DFT results

r2SCAN+rVV10 run on Cu(111) on Ga2O3(010) (β-gallia structure) (remark: this method failed a lab check: a work of adhesion's change between two substrates) finished: ideal work of separation = 1.65 J/m², metal–substrate work of adhesion W_a (not exceeding 2σ_metal) = 1.65 J/m², contact angle = 96 deg
r2SCAN+rVV10 run on NbAu2(10-10)/LaRh2(111) junction finished: ideal work of separation = 3.71 J/m², shortest nearest-neighbour distance across the interface = 2.75 Å, work function difference (NbAu2 minus LaRh2) = 3.36 eV
r2SCAN+rVV10 run on F-43m GaN(110) on P63/mmc BN(0001) finished: ideal work of separation = 0.37 J/m², shortest nearest-neighbour distance across the interface = 3.21 Å, interface dipole Δ = 0.33 eV
r2SCAN+rVV10 run on Hf5Si3(0001)/CaF2(111) junction (remark: this method failed a lab check: work of separation) finished: ideal work of separation = 0.91 J/m²
r2SCAN+rVV10 run on NiSi(111)/CsAuCl3(112) junction (remark: this method failed a lab check: work of separation) finished: ideal work of separation = 1.68 J/m²
r2SCAN+rVV10 run on cubic TaN(100)/MgB7(010) junction (remark: this method failed a lab check: work of separation) finished: ideal work of separation = 1.90 J/m²
r2SCAN+rVV10 run on CaWO4(001)/ferroelectric orthorhombic ZrO2(100) junction finished: ideal work of separation = 2.23 J/m², shortest nearest-neighbour distance across the interface = 2.20 Å, interface dipole Δ = -0.28 eV
r2SCAN+rVV10 run on Ru(0001) on LaScO3(001) (orthorhombic perovskite structure) (remark: this method failed a lab check: a work of adhesion's change between two substrates) finished: ideal work of separation = 1.74 J/m², metal–substrate work of adhesion W_a (not exceeding 2σ_metal) = 1.74 J/m², contact angle = 118 deg
r2SCAN+rVV10 run on Ag(111) on TeO2(101) (paratellurite structure) (remark: this method failed a lab check: a work of adhesion's change between two substrates) finished: ideal work of separation = 0.59 J/m², metal–substrate work of adhesion W_a (not exceeding 2σ_metal) = 0.59 J/m², contact angle = 122 deg
r2SCAN+rVV10 run on Ba2Nb5O9(001)/CoSi(100) junction finished: ideal work of separation = 2.08 J/m², shortest nearest-neighbour distance across the interface = 1.86 Å, work function difference (Ba2Nb5O9 minus CoSi) = -1.02 eV
r2SCAN+rVV10 run on ZrRh3(100)/Mg3NF3(100) junction (remark: this method failed a lab check: work of separation) finished: ideal work of separation = 1.51 J/m²
r2SCAN+rVV10 run on MnPd(001)/Ni3Se2(10-11) junction finished: ideal work of separation = 2.34 J/m², shortest nearest-neighbour distance across the interface = 2.46 Å, work function difference (MnPd minus Ni3Se2) = -0.40 eV